With collision-limit rate theory on r²SCAN-D4//ωB97X-D3(BJ), we obtain for the homogeneous gas-phase protolytic reaction between In(NH2)2Cl and NH3 producing In(NH2)3 and HCl (remark: the same calculation in ωB97M-V missed its lab check on rates; no saddle was found, and the real rate may be far lower) a log10 of an upper bound on the rate constant in cm³ molecule⁻¹ s⁻¹ (100 °C, high-pressure limit) of -26.1, a log10 of an upper bound on the rate constant in cm³ molecule⁻¹ s⁻¹ (200 °C, high-pressure limit) of -22.6, a log10 of an upper bound on the rate constant in cm³ molecule⁻¹ s⁻¹ (300 °C, high-pressure limit) of -20.2 and a log10 of an upper bound on the rate constant in cm³ molecule⁻¹ s⁻¹ (400 °C, high-pressure limit) of -18.5. With transition-state theory on rev-vdW-DF2//r²SCAN+rVV10, we obtain for the reaction ZnEt* → Zn* + Et* (further dissociation; following ZnEt2 → ZnEt* + Et*; the grafted Zn is bonded to one O of the surface) on adsorbate-free monoclinic ZrO2(-111) (1.33 nm² cell) (remark: not checked against measurements; the saddle may be that of another motion) a log10 of the rate constant of crossing the barrier in s⁻¹ (100 °C) of -18.2, a log10 of the rate constant of crossing the barrier in s⁻¹ (200 °C) of -11.8, a log10 of the rate constant of crossing the barrier in s⁻¹ (300 °C) of -7.7 and a log10 of the rate constant of crossing the barrier in s⁻¹ (400 °C) of -4.8. Calculations on gaseous SOI2 (name: diiodooxosulfur) with G0W0@ωB97X-D3(BJ)//ωB97X-D3(BJ) yield a binding energy of occupied level 7 (counted from the highest, with levels of like energy grouped) of 15.2 eV, a binding energy of occupied level 8 (counted from the highest, with levels of like energy grouped) of 15.5 eV, a binding energy of occupied level 9 (counted from the highest, with levels of like energy grouped) of 15.5 eV and a binding energy of occupied level 10 (counted from the highest, with levels of like energy grouped) of 19.9 eV. Calculations on the Sc–Al complex (Sc_{Hf}–Al_{Hf}) in baddeleyite-type hafnium oxide (charge -1, spin 1/2, about C1 symmetry, nucleus: Al with 6 O at 1.84 to 2.18 Å, part of the defect, 1.87 Å from the atom with the most spin) with r²SCAN on HSE06 geometries (remark: this charge is never the stable one) yield a quadrupole coupling eQVzz/h of ²⁷Al of -4.33 MHz and a net spin on the atom (in its Voronoi cell) of -0.005 electrons. Calculations on BAs (F-43m) with Te on 6.25% of the As sites (2.3×10²¹ cm⁻³) (periodic array of neutral dopants, at the undoped r2SCAN lattice, no spin-orbit coupling) with r2SCAN (remark: not checked against measurements) yield a number of free electrons per dopant of 1. Calculations on the reaction Ga(C2H5)3(g) → Ga(C2H5)2* + C2H5* (dissociative adsorption; Ga(C2H5)2 goes to the As atom and C2H5 to the Al atom) at two bonded surface atoms (bare Al and bare As) on clean (110) surface of AlAs (1.36 nm² cell) with transition-state theory on HSE06-D3(BJ)//r²SCAN+rVV10 (remark: r2SCAN+rVV10 missed its lab check on barriers; a lower path may exist) yield a log10 of the rate constant of crossing the barrier in s⁻¹ (from the adsorbed state, 400 °C) of 10.2, a log10 of the rate constant of crossing the barrier in s⁻¹ (from the adsorbed state, 550 °C) of 10.6 and a log10 of the rate constant of crossing the barrier in s⁻¹ (from the adsorbed state, 700 °C) of 10.9. With PBE0-D3(BJ)/SMD//B3LYP-D4, we obtain for the reaction H2O2 + Si(OH)3(Ge(SiH3)3) → H2O + Si(OH)3(OGe(SiH3)3) in aqueous solution (undissociated molecules at 1 mol/L in pure water, no explicit solvent) (remark: checked against only a few measurements) a Gibbs energy of reaction at 25 °C of -419.6 kJ/mol. Calculations on the protolysis of Rh(EtCp)(CO)2 with HCl in the gas phase, yielding RhCl(CO)2 + EtCpH (EtCpH: 1-ethylcyclopentadiene) with PBE0-D3(BJ)//ωB97X-D3(BJ) (remark: the same calculation in ωB97M-V missed its lab check on transition metals' reaction enthalpies) yield a reaction enthalpy at 298 K of 98.3 kJ/mol. With r2SCAN, we obtain for an O atom (bonded to 2 Ga and 1 Zn; 3.61 Å from the defect) at an O vacancy with one H 2.4 Å away (charge -1; as H on metal; the missing O was bonded to 1 Ga and 2 Zn; the metals nearest to the vacant site are Ga at 1.4 Å, Zn at 1.6 Å, Zn at 1.7 Å, Ga at 3.3 Å and Ga at 3.4 Å) in amorphous gallium-zinc oxide (1:1 Ga:Zn) (remark: such values missed their lab check; a learned potential made the glass; metals trap two of the electrons) a quadrupole coupling C_Q of ¹⁷O of 5.36 MHz and a field-gradient asymmetry η of 0.39. Calculations on the surface reaction OH_ad → H_ad + O_ad on Rh(211) in the presence of 7.5 preadsorbed C per nm² (1.07 nm² cell) with rev-vdW-DF2 (remark: this method missed its lab check on clean surfaces' barriers; the surface itself rearranges; the search may have missed a lower arrangement of the layer; may include a further rebuilding of the surface) yield an activation barrier from the adsorbed reactant of 1.21 eV, a reverse activation barrier from the separately adsorbed products of 1.12 eV and an energy of the transition state less that on the clean surface, both relative to the gas of 0.65 eV. With DD-PBE0 on HSE06 geometries, we obtain for Ru at an interstitial site (Ru_{i}) in α-alumina (charge +1, spin 1/2, about Ci symmetry, nucleus: Al with 6 O at 1.84 to 1.97 Å, 3.67 Å from the atom with the most spin, mean of 2 alike) (remark: the isotropic part lacks core polarization) an isotropic ²⁷Al hyperfine coupling a of 1.49 MHz and an axial ²⁷Al hyperfine coupling b (A∥ = a + 2b) of 0.39 MHz. Calculations on an O atom (bonded to 1 In, 1 Ga and 2 Zn; 3.92 Å from the defect) at an O vacancy with one H 4.3 Å away (charge +1; as H on metal; the missing O was bonded to 3 Ga and 1 Zn; the metals nearest to the vacant site are Ga at 2.1 Å, Zn at 2.2 Å, Ga at 2.4 Å, Ga at 2.5 Å and Ga at 3.1 Å) in amorphous InGaZnO4 of low density (5.53 g/cm³) with LAK on r²SCAN geometries (remark: such values missed their lab check; a learned potential made the glass; the structure isn't a minimum in HSE06) yield a quadrupole coupling C_Q of ¹⁷O of -1.82 MHz. With rev-vdW-DF2//r²SCAN+rVV10, we obtain for the reaction BCl3 → BCl2* + Cl* (dissociative adsorption) on Ta(110) surface, no adsorbates or surface termination groups (1.23 nm² cell) (remark: r2SCAN+rVV10 missed its lab check on barriers) an activation barrier (from the adsorbed state) of 0.08 eV, a transition-state energy (relative to the separated reactants) of -2.10 eV and a reverse barrier of 1.27 eV. Calculations on the N–Ge complex (N_{i}–Ge_{Si}) in c-silicon (net spin 1 μB at charge 0 and 0 μB at charge -1, in a metastable form at charge 0) with HSE06 (remark: such barriers missed their lab check, and real ones can be far lower) yield a Marcus capture barrier (electron capture at charge 0) of 0.70 eV. Calculations on interstitial Fe in alpha-quartz GeO2 (space group P3121) with DD-RSH-CAM (remark: a lower state may be missing; less sure for a partly filled d or f shell; a charge may not be stable; the carriers may be the host's own; the host's gap may be too wide; this method missed its lab check) yield a transition level above valence band (+4/+3) of 0.14 eV and a transition level below conduction band (+4/+3) of 8.24 eV. With HSE06, we obtain for substitutional Ca on the In site (Ca_{In}) in wurtzite indium nitride (space group P63mc, hexagonal) a distance from the Ca atom to its nearest neighbour, N (charge 0) of 2.29 Å and a displacement of the Ca atom from the lattice site (charge 0) of 0.08 Å. With harmonic transition-state theory on optB88-vdW//rev-vdW-DF2, we obtain for the reaction Ru(acac)2(CO)2* + O* → Ru(CH3C(O)CHC(CH2)O)(acac)(CO)2* + OH* on Ru(10-15) (acac: acetylacetonate) (remark: the same calculation in rev-vdW-DF2 missed its lab check on barriers; a lower path, on which other bonds change too, may exist; the barrier may be far too high, as the path may not begin at the reactant's lowest pose) a log10 of the forward rate constant in s⁻¹ (200 °C, per site at unit coverages) of -3.0, a log10 of the forward rate constant in s⁻¹ (300 °C, per site at unit coverages) of -0.3 and a log10 of the forward rate constant in s⁻¹ (400 °C, per site at unit coverages) of 1.7. With B3LYP-D4/C-PCM with no outer waters, we obtain for the aqueous [Hg(C2HO4)(H2O)5]⁺ ion (octahedral, singlet, ligand bound by 1 carboxyl O, protonated at carboxyl O; ligand, in any protonation state: oxalate) a bond length from Hg to the ligand's carboxyl O of 2.321 Å, a shortest bond length from Hg to water of 2.403 Å and a longest bond length from Hg to water of 2.460 Å. With r2SCAN, we obtain for Ga-doped MgZnO2 (Pmc2₁), 12.5% Ga_Zn, 2.6×10²¹ cm⁻³ (ordered alloy, periodic array of neutral dopants, at the undoped r2SCAN lattice, no spin-orbit coupling) (remark: not checked against measurements) a band velocity relative to the undoped band's (corrected for the array's band folding, at the Fermi surface) of 1, a spectral weight kept by the unfolded band (at the Fermi surface) of 97 %, a share of the band on Ga (at the Fermi surface) of 7.2 % and a share of the band on the replaced atom before doping (at the Fermi surface) of 3.9 %. With a mean-field microkinetic model on optB88-vdW//rev-vdW-DF2 (worse than guessing on published processes), we obtain for thermal ALD of Ni on Ni(111) from Ni(iPr-dad)2, then (CH3)3CNH2 (doses: 10 Pa for 2 s then 100 Pa for 10 s, with 5 s purges, iPr-dad: 1,4-diisopropyl-1,4-diazabutadiene) (remark: this model missed its lab check; the model has no sink for the precursor's carbon, so any that stays limits growth; no growth of Ni, with solid C favoured; that may be false, as this functional puts deposition too far uphill; not yet steady) a net Ni growth per cycle (300 °C) of 0.00 atoms/nm². Calculations on an ordered monolayer of the phosphonic acid C12H11O3P (R-PO(OH)2 → RPO3H* + ½ H2, R = biphenyl-4-yl) on bare Cu(100) (3.94 molecules per nm², 2 per cell) with rev-vdW-DF2 (remark: this kind of calculation missed its lab check; such changes were mostly too negative) yield a change in work function on coating of -1.35 eV. With r²SCAN+rVV10, we obtain for the etch step (*Ge)GeH3 + *Ge-H → *Ge + *Ge + GeH4(g) (GeH4 leaving, with a neighbour's H; once the site has reacted with 2 H2) on (100) germanium with a 2×1 dimer reconstruction and every dimer atom singly H-terminated (1.28 nm² cell) (remark: not checked against measurements; may include the relief of strain in an etched pit) a reaction energy (to the adsorbed products, before desorption) of 1.11 eV. Calculations on a periodically ordered alloy containing 1 S_Mo per 16 Mo lattice sites in molybdenum (space group Im-3m, cubic) (neutral Mo15S cell of symmetry P4mm) with r2SCAN (remark: good to about 1 Å³) yield a volume change per S atom (from the pure host) of -1.0 Å³. With BEEF-vdW on rescaled rev-vdW-DF2 geometries, we obtain for Cu_Ti in TiSi(210) (Si/Ti-terminated, site depth 0.8 Å) (axes b < c < a) (remark: the same calculation in rev-vdW-DF2 missed its lab check on pure metals) a substitution energy (Cu taken from solid Cu, Ti returned to solid Ti) of 1.97 eV and a segregation energy (from the like site 5.1 Å deep, negative if this site is favored) of -0.87 eV.